{"compound": "ZrAu", "space_group": "P4/nmm, No. 129", "method": "DFT-HSE06", "density of states within about 0.2 eV of the Fermi level [states/eV per atom]": 0.420, "mean Fermi velocity [10⁵ m/s]": 5.878}
{"compound": "Ir2NiO6", "space_group": "P42/mnm", "method": "BEEF-vdW", "density of states within about 0.4 eV of the Fermi level [states/eV per atom]": 0.563, "spin polarisation near the Fermi level [%]": 21.04, "largest spin moment on one atom [μB]": 1.045}
{"compound": "(100)-oriented CsNaTe surface", "space_group": "P4/nmm, No. 129", "system": "10.5 Å film", "method": "DFT-HSE06", "surface energy [J/m2]": 0.25}
{"compound": "SrPbSe2", "space_group": "P4/mmm, No. 123", "method": "DFT-PBEsol", "elastic Debye temperature [K]": 220.9}
{"compound": "B4CO4", "space_group": "I-4", "system": "(110) surface, 8.1 Å film", "method": "MVS", "electron affinity [eV]": 2.43}
{"compound": "LaRuSn", "system": "thin film exposing the (001) face, about 10 Å thick (on the ordered crystal's own axes), with Lu for the outermost La", "method": "HSEsol", "calculated band gap [eV]": 0.00}
{"compound": "Hf3VC2As2", "space_group": "P3m1", "system": "neutral Hf vacancy (site 3 of 3), 32-atom cell, from the pure elements", "method": "DFT-HSE06", "remark": "doubtful: it includes the strain energy of another functional's geometry", "formation energy [eV]": 5.45}
{"compound": "(100)-oriented Ba2Ca2SbBiS surface", "space_group": "I4mm, No. 107", "system": "5.2 Å film", "method": "rev-vdW-DF2", "ionization energy [eV]": 3.20}
{"compound": "CaO4Cl2", "system": "neutral Cl monovacancy in a sheet, 28-atom cell", "method": "DFT-HSE06", "remark": "doubtful", "calculated widest gap near the Fermi level [eV]": 2.881}
{"compound": "(110)-oriented CrMnCoSi surface", "space_group": "F-43m, No. 216", "system": "4.0 Å film", "method": "DFT-HSE06", "calculated band gap [eV]": 0.00}
{"compound": "NbTi5O12", "space_group": "C2/m, No. 12", "system": "neutral Ti monovacancy (site 2 of 3), 36-atom cell, from the pure elements", "method": "DFT-PBEsol", "formation energy [eV]": 9.76}
{"compound": "(10-10)-oriented PtAg5 surface", "space_group": "P-62m, No. 189", "system": "17.0 Å film", "method": "DFT (LDA)", "density of states within about 0.2 eV of the Fermi level [states/eV per atom]": 0.297}
{"compound": "Sr4SbTe3", "space_group": "Pm-3m", "method": "WC", "density of states within about 0.4 eV of the Fermi level [states/eV per atom]": 0.475}
{"compound": "Sr2Ca4La", "space_group": "P3m1, No. 156", "method": "WC", "remark": "doubtful: it includes the strain energy of another functional's geometry", "formation energy [eV/atom]": 0.08}
{"compound": "(10-11)-oriented Ti10Sn7 surface", "space_group": "P-31m, No. 162", "system": "8.7 Å film", "method": "DFT-HSE06", "remark": "doubtful: it includes the strain energy of another functional's geometry", "surface energy [J/m2]": 1.45}
{"compound": "AgAlSiTe4", "space_group": "I-4, No. 82", "method": "DFT-r2SCAN", "formation energy [eV/atom]": -0.29}